Calculated properties

Within HSE06, Pt on Ga's site in beta-Ga2O3 (space group C2/m) (in its lowest form at each charge) (remark: not checked against measurements) is found to have a min eig(P$_{ij}$), elastic dipole tensor, q = +1, E$_{F}$ − E$_{VBM}$ = 0 (positive for expansion) of 1.1 eV, a P$_{2}$ (principal elastic dipole components ordered P$_{1}$ ≤ P$_{2}$ ≤ P$_{3}$, positive = expansive), q = +1, E$_{F}$ = E$_{VBM}$ of 3.6 eV and a largest principal value of the elastic dipole tensor in charge state +1 with the Fermi level at the VBM (positive for lattice expansion) of 4.5 eV.